Calculated properties

r2SCAN gives a Ga atom (bonded to 4 O; 3.73 Å from the defect) at an O vacancy holding one H (charge -1; as H on metal; the missing O was bonded to 1 In, 1 Ga and 1 Zn; nearest metals Ga at 1.5 Å, In at 1.8 Å, Zn at 2.1 Å, In at 3.6 Å and In at 3.6 Å) in amorphous In-Ga-Zn oxide (In:Ga:Zn = 2:1:1) (remark: such values missed their lab check; a learned potential made the glass; it may ionize in a larger cell; metals trap two of the electrons, and in HSE06 such forms are almost never as stable as charge +1) a C_Q (e²qQ/h) of ⁷¹Ga of -16.2 MHz and an EFG tensor asymmetry of 0.55.

LAK on r²SCAN geometries gives a Ga atom (bonded to 4 O at 1.85 to 1.90 Å) in amorphous Ga-Zn oxide (Ga:Zn = 5:1) (defect-free, quenched sample 3) (remark: such values missed their lab check; a learned potential made the glass) a C_Q (e²qQ/h) of ⁷¹Ga of 19.5 MHz.

HSE06 ΔSCF on r²SCAN geometries predicts that Sc on Ga's site next to Sc on Ga's site in wurtzite GaN (space group P63mc) (charge 0, atom: N with 2 Ga at 1.93 Å and 2 Sc at 2.05 to 2.06 Å, 2.0 Å from the defect) (remark: such values missed their lab check) has a binding-energy shift of the N 1s photoemission peak from its position in the defect-free material of -0.69 eV.

harmonic transition-state theory on r²SCAN+rVV10//rev-vdW-DF2 gives the reaction Ti(N(CH3)2)2Cl* → Ti(N(CH3)2)2* + Cl* on Si/Ti-terminated C54-TiSi2(131) (axes a < b < c) (remark: the same calculation in rev-vdW-DF2 missed its lab check on barriers; the barrier may be too low, as DFT didn't follow the whole path) a log10 of the rate constant of the forward reaction in s⁻¹ at 200 °C of 3.1, a log10 of the rate constant of the forward reaction in s⁻¹ at 300 °C of 5.0, a log10 of the rate constant of the forward reaction in s⁻¹ at 400 °C of 6.3 and a base-10 logarithm of the per-site reverse rate constant in s⁻¹ at 300 °C and unit coverages of 4.6.

PBEsol ΔSCF on r²SCAN+rVV10 geometries predicts that a surface O atom (bonded to 2 Si; 0.9 Å below the adsorbate-free surface's top heavy atom) beside reacted GeCl4 (split into Cl3Ge (on Si) and Cl (on Si)) on silicon (100) surface (2×1) whose dimers each carry one hydrogen atom and one OH group, with all the groups on the same side of the row (areal coverage of 0.85 per square nanometer) (remark: its lab check passed, but had no case like this; the surface is metastable, as it has a lower form; includes a rearrangement of the slab; other products may be lower) has a BE(O 1s) relative to E_vac of the surface prior to adsorption (single-line experimental calibration) of 535.70 eV.

HSE06 gives Ti on Ga's site next to interstitial O in β-Ga2O3 (space group C2/m) (charge 0, spin 1/2, on the Ga site with 6 O at a mean 2.00 Å, about C1 symmetry, nucleus: O with 3 Ga at 1.84 to 1.93 Å, 2.24 Å from the atom with the most spin) (remark: this charge is never the stable one) a ¹⁷O isotropic hyperfine coupling constant of -31.8 MHz, a ¹⁷O dipolar hyperfine coupling T (A∥ = a_iso + 2T) of -16.3 MHz, a ¹⁷O quadrupolar coupling constant C_Q of 5.21 MHz, an asymmetry parameter of the electric-field-gradient (EFG) tensor of 0.34, an atomic spin population (Voronoi partitioning) of 0.089 electrons and a N_s↑ − N_s↓ in the atom's PAW sphere of 0.004 electrons.

LC-ωPBE-D3(BJ)/SMD//B3LYP-D4 gives the aqueous-phase oxidation of Ga(OH)2(H2O)-PH2 (a model cluster for GaP) with H2O2 at the Ga-P bond (1 further explicit water, etchant at 1 mol/L, multistep oxidation) (remark: this method missed its lab check; B3LYP-D4 and ωB97M-V disagree, so the saddle may be misplaced; the metal has fewer neighbors than in many solids, so may react far more easily than its film; the metal may hold too few waters; ωB97M-V's barriers on metals are below measured ones) an activation free energy at 25 °C (largest rise from the reactants or any earlier minimum) of 120.5 kJ mol⁻¹ and a log10 of the per-bond transition state theory rate in s⁻¹ at 25 °C in 1 M etchant of -8.3.

G0W0@ωB97X-D3(BJ)//ωB97X-D3(BJ) predicts that gaseous TeCl(NHtBu) (name: (tert-butylamido)chlorotellurium) (remark: not checked against measurements) has a vertical ionization energy from occupied level 14 (counted from the HOMO, degenerate levels as one) of 16.4 eV, a vertical ionization energy from occupied level 15 (counted from the HOMO, degenerate levels as one) of 18.5 eV, a vertical ionization energy from occupied level 16 (counted from the HOMO, degenerate levels as one) of 19.7 eV, a vertical ionization energy from occupied level 17 (counted from the HOMO, degenerate levels as one) of 22.6 eV, a vertical ionization energy from occupied level 18 (counted from the HOMO, degenerate levels as one) of 24.5 eV and a vertical ionization energy from occupied level 19 (counted from the HOMO, degenerate levels as one) of 24.7 eV.

r²SCAN with HSE06 band edges predicts that a cerium dopant on an aluminum site (CeAl) in InAlP2 (indium aluminum phosphide) (space group P-4m2) (remark: not checked against measurements) has a maximum stable charge state, q_max of 1 e and a lowest value of q among the stable charge states of 0.00 e.

r²SCAN+rVV10 gives the band of the Si-N stretch of NH2 bonded to Si (mixed with the motion of the slab's own bonds; 5 modes per cell) at the reacting site before the step Mo(CO)6 → Mo(CO)5* + CO on (0001) surface of β-Si3N4 bearing 6.0 NH2 and 6.0 NH per square nanometer (in-plane cell area of 1.5 nm²) a mean internuclear distance r of the bonds taking part in the stretch of 1.728 angstrom and a Cartesian force constant of the bonded pair projected onto the bond axis of 20.2 eV/Å².

HSE06 predicts that an osmium dopant on a zinc site (OsZn) in ZnO (zinc oxide) (charge +1, spin 3/2, about Cs symmetry, nucleus: O with 3 Zn at 1.95 to 1.97 Å and 1 Os at 2.25 Å, 2.25 Å from the atom with the most spin) (remark: the ground state is unsure) has a ¹⁷O A-tensor eigenvalue of smallest magnitude of -33.5 MHz, a ¹⁷O principal hyperfine coupling constant (middle by magnitude) of -39.3 MHz, a largest-magnitude principal value of the ¹⁷O hyperfine tensor of -51.9 MHz and an A_iso^core(¹⁷O) of 5.96 MHz.

r²SCAN+rVV10//rev-vdW-DF2 predicts that hydrogen adatom on C6H6-precovered molybdenum (321) (1.2 × 10¹⁴ C6H6 per cm²) (in-plane cell area 1.67 nm²) (remark: the same calculation in rev-vdW-DF2 missed its lab check on clean surfaces) has a reaction energy of formation from gaseous H2 of -0.94 eV.